DFT results

Calculations on a pair made of the C self-interstitial and a N interstitial in 4H-SiC (P6₃mc) (4H polytype, charge +1, Cs symmetry, local vibrational mode: the 5th highest of 5, in a phonon gap) with r2SCAN meta-GGA (remark: its lab check passed, but had no case like this) yield a harmonic wavenumber shift Δν for ¹⁵N-for-¹⁴N substitution at the defect's nitrogen atom of -7.9 cm-1 and a harmonic isotope shift for ²⁸Si → ³⁰Si at a nearby Si atom of -4.0 cm-1. With r2SCAN meta-GGA, we obtain for a pair made of a substitutional Be impurity at the Ga site and a substitutional O impurity at the N site in alpha-GaN (charge 0, C3v symmetry, local vibrational mode: the 4th highest of 4, shared by the defect's Be and O, in a phonon gap) (remark: its lab check passed, but had no case like this) a ν_harm(¹⁸O) − ν_harm(¹⁶O) for isotopic substitution of the defect O of -5.1 cm-1. With r2SCAN meta-GGA, we obtain for interstitial H in diamond cubic Si (Fd-3m) (charge +1, D3d symmetry, local vibrational mode: the only one, an asymmetric Si-H-Si stretch) (remark: rough, as the stretch pulls hard on its neighbours) a H→D isotope shift of the defect's harmonic vibrational frequency of -611.1 cm-1 and a harmonic H/D frequency ratio with the defect's H replaced by D of 1.406. With r2SCAN meta-GGA, we obtain for a pair made of a substitutional C impurity at the O site and a substitutional Sr impurity at the Hf site in m-HfO₂ (charge +4, at a 3-fold site of O, C1 symmetry, local vibrational mode: the 4th highest of 4) (remark: its lab check passed, but had no case like this; may lie within the host's longitudinal optical band) a harmonic vibrational frequency shift on substituting ¹³C for the defect's ¹²C of -21.6 cm-1.